Calculated properties

Calculations on the (11-1) face of monoclinic TaNb2C2 in C2/c, No. 15 with r2SCAN yield a surface energy of 2.58 J/m2.